Calculated properties

FeTaO4 (space group P-421m); HSE06; calculated min. direct gap 3.63 eV
Ti5Fe2Ru8Sn2Si3 (space group #166), (11-26) slab; r2SCAN+rVV10; surface formation energy 2.89 J/m²